First-principles data

According to an optimally tuned hybrid (PBE-based), Rb₂Si₄O₉ in No. 176 has a SR exact-exchange weight from optimal tuning of 35.8 % and a Wannier spread Ω of the orbital used for tuning of 0.83 Å².
According to an optimally tuned hybrid (PBE-based), Sc₂AlSiSe₄ in No. 164 has a SR exact-exchange weight from optimal tuning of 27.0 % and a Wannier spread Ω of the orbital used for tuning of 2.10 Å².
At the an optimally tuned hybrid (PBE-based) level, ruthenium osmium phosphide (RuOs₃P₈) in No. 10 shows a SR exact-exchange weight from optimal tuning of 8.8 % and a Wannier spread Ω of the orbital used for tuning of 2.54 Å².
According to an optimally tuned hybrid (PBE-based), Ac₃CuSiSe₇ in No. 173 has a SR exact-exchange weight from optimal tuning of 34.0 % and a Wannier spread Ω of the orbital used for tuning of 2.89 Å².